{"formula": "CaSi", "sg": "Pnma, No. 62", "xc": "DFT (r2SCAN)", "lightness in the CIE L*a*b* color space": 73, "a*": -8, "CIE b*": 10, "metric chroma C*ab": 13}
{"formula": "CoNi6Cu2", "sg": "P-6m2, No. 187", "xc": "DFT (r2SCAN)", "nearest-neighbour spacing d(Ni–Ni) [Å]": 2.30, "Co–Ni nearest-neighbor distance [Å]": 2.46, "nearest-neighbour spacing d(Cu–Cu) [Å]": 2.46}
{"formula": "Pd2IrTe6", "sg": "C2/m, No. 12", "xc": "r²SCAN+rVV10", "Pd 4d partial density of states at the Fermi level per eV per Pd atom": 0.21, "Ir 5d partial density of states at the Fermi level per eV per Ir atom": 0.33, "Te 5s partial density of states at the Fermi level per eV per Te atom": 0.016, "Te 5p partial density of states at the Fermi level per eV per Te atom": 0.43}
{"formula": "CsNaN4", "sg": "I41/amd", "xc": "DFT (r2SCAN)", "Vzz(Cs) [×10²¹ V/m²]": 6.09, "Cs quadrupolar asymmetry parameter ηQ": 0.00, "magnitude of CQ(Cs) [MHz]": 0.505, "frequency of the uppermost Cs NQR line [MHz]": 0.108, "Vzz(Na) [×10²¹ V/m²]": 1.07, "Na quadrupolar asymmetry parameter ηQ": 0.00}